[GGA-PBEsol] MgCdZn₄Te₆ [Pmm2], neutral Te self-interstitial (Teᵢ), 24-atom supercell, elemental reference states: ΔE_f = 1.96 eV